First-principles data

formula & system & theory & remark & result \\
\hline
fcc Ag Σ3 (77$\bar{5}$)/($\bar{1}$ $\bar{1}$ 11) [1$\bar{1}$0] asymmetric tilt grain boundary & - & RPBE & not checked against measurements; may depend on the cell's size & work of separation per unit area 0.96 J/m2 \\
the fcc Ir(111) / 27.8 O atoms per nm² / fcc Ir(111) junction & listed from the bottom up, close-packed rows parallel, the two leads twinned & r2SCAN meta-GGA & this method missed its lab check; an idealized interface; it has moments that may be an artifact & lowest work of separation over all cuts 1.99 J/m2 \\
fcc-Rh(111)/O/fcc-Rh(111) with an interfacial O areal density of 14.2 nm⁻² & listed from the bottom up, close-packed rows parallel, the two leads twinned & RPBE & the same calculation in r2SCAN missed its lab check; an idealized interface; a lower structure may exist & lowest work of separation over all cuts 0.29 J/m2 \\
Σ3 (22$\bar{1}$)/(001) asymmetric tilt grain boundary about [1$\bar{1}$0] in IrAl (CsCl structure) & - & r2SCAN meta-GGA & not checked against measurements & work of separation per unit area 3.90 J/m2 \\
Σ11 (110) twist grain boundary in fcc Al & - & r2SCAN meta-GGA & not checked against measurements; the cut leaves faces that lie above the crystal's plain ones & work of separation per unit area 1.68 J/m2 \\
Σ37 (750)[001] symmetric tilt grain boundary in bcc Nb & - & r2SCAN meta-GGA & not checked against measurements & work of separation per unit area 3.84 J/m2 \\
Σ5 (310)[001] symmetric tilt grain boundary in rock-salt HfN & - & RPBE & not checked against measurements; a lower structure may exist & work of separation per unit area 1.84 J/m2 \\
the Σ51 (117)[1-10] symmetric tilt grain boundary in rock-salt TiC & - & DFT (PBEsol) & not checked against measurements & work of separation per unit area 2.76 J/m2 \\
the Σ3 (112)[1-10] symmetric tilt grain boundary in fluorite NiSi2 & - & DFT (PBEsol) & not checked against measurements & work of separation per unit area 2.47 J/m2 \\
Σ35 (513)[11-2] symmetric tilt grain boundary in CsCl-type NiAl & - & RPBE & not checked against measurements; the cut leaves faces that lie above the crystal's plain ones & work of separation per unit area 2.62 J/m2 \\
(213) twin boundary in θ-CuAl2 & - & r2SCAN meta-GGA & not checked against measurements; may depend on the cell's size & work of separation per unit area 2.24 J/m2 \\
Σ19(331)[1$\bar{1}$0] symmetric tilt GB in bcc Ta & - & r2SCAN meta-GGA & not checked against measurements; may depend on the cell's size & work of separation per unit area 4.28 J/m2 \\
the (20-23)[1-210] symmetric tilt grain boundary in hcp Ti & - & DFT (PBEsol) & not checked against measurements & work of separation per unit area 3.70 J/m2 \\
Σ13 [001](510) symmetric tilt boundary in CsCl-type RhAl & - & r2SCAN meta-GGA & not checked against measurements & work of separation per unit area 3.78 J/m2 \\
Σ83 (992)[1-10] symmetric tilt grain boundary in bcc W & - & DFT (PBEsol) & not checked against measurements & work of separation per unit area 5.25 J/m2 \\
the CsCl-type RuAl(110) / 3.2 C atoms per nm² / CsCl-type RuAl(110) junction & listed from the bottom up, close-packed rows parallel & r2SCAN meta-GGA & this method missed its lab check; an idealized interface; it has moments that may be an artifact; a lower structure may exist & lowest work of separation over all cuts 4.30 J/m2 \\
fcc Cu Σ3 (33$\bar{1}$)/(1 1 13) [1$\bar{1}$0] asymmetric tilt grain boundary & - & r2SCAN meta-GGA & not checked against measurements & work of separation per unit area 3.09 J/m2 \\
bcc Mo(110)/Mo(110) interface with 7.1 × 10¹⁴ S atoms/cm² between the two sides & listed from the bottom up, close-packed rows parallel & RPBE & the same calculation in r2SCAN missed its lab check; an idealized interface; the parted faces rebuild & lowest work of separation over all cuts 2.23 J/m2 \\
(101)[010] symmetrical tilt grain boundary in the β phase of tin & - & DFT (PBEsol) & not checked against measurements; the cut leaves faces that lie above the crystal's plain ones & work of separation per unit area 0.97 J/m2 \\
the Σ83 (119)[1-10] symmetric tilt grain boundary in fcc Au & - & RPBE & not checked against measurements; a lower structure may exist; the work of separation may be too high; may not be converged; may depend on the cell's size & work of separation per unit area 1.00 J/m2 \\
boundary of a (33$\bar{6}$2) twin in WC (structure type WC) & - & RPBE & not checked against measurements & work of separation per unit area 3.86 J/m2 \\
(113) twin boundary of NiSi in its MnP-type structure & - & RPBE & not checked against measurements & work of separation per unit area 2.18 J/m2 \\
(21$\bar{3}$3) twin boundary of hexagonal close-packed Zr & - & r2SCAN meta-GGA & not checked against measurements; r2SCAN puts another bulk phase lower; may depend on the cell's size & work of separation per unit area 3.01 J/m2 \\
C54 TiSi$_{2}$(001)-on-C54 TiSi$_{2}$(001) contact with 15.3 × 10¹⁴ atoms cm⁻² of interfacial oxygen & listed from the bottom up, close-packed rows parallel, with a the shortest axis and c the longest & RPBE & the same calculation in r2SCAN missed its lab check; an idealized interface; the parted faces rebuild; a lower structure may exist & lowest work of separation over all cuts 0.50 J/m2 \\
Σ29 (730)[001] symmetric tilt grain boundary in bcc Fe & - & RPBE & not checked against measurements & work of separation per unit area 2.90 J/m2 \\
(20$\bar{2}$3) symmetric tilt boundary about the [1$\bar{2}$10] axis in hexagonal close-packed Hf & - & r2SCAN meta-GGA & not checked against measurements & work of separation per unit area 3.27 J/m2 \\
the (33-62) twin boundary in WC-type MoP & - & RPBE & not checked against measurements & work of separation per unit area 2.70 J/m2 \\
Σ17(223)[1$\bar{1}$0] STGB in diamond-cubic Ge & - & HSE06 hybrid DFT & not checked against measurements; a lower structure may exist; may not be converged; may depend on the cell's size & work of separation per unit area 1.93 J/m2 \\
(21$\bar{3}$1) twin boundary of TiB$_{2}$ in its AlB$_{2}$-type structure & - & RPBE & not checked against measurements & work of separation per unit area 4.52 J/m2 \\
Σ17(410)[001] STGB in rocksalt MgO & - & DFT (PBEsol) & not checked against measurements & work of separation per unit area 1.13 J/m2 \\
the (212) twin boundary in C11b MoSi2 & - & r2SCAN meta-GGA & not checked against measurements & work of separation per unit area 3.01 J/m2 \\
the (012) twin boundary in monoclinic HfO2 & - & DFT (PBEsol) & not checked against measurements; a lower structure may exist; the cut leaves faces that lie above the crystal's plain ones; may depend on the cell's size; the boundary is a wide layer & work of separation per unit area 2.37 J/m2 \\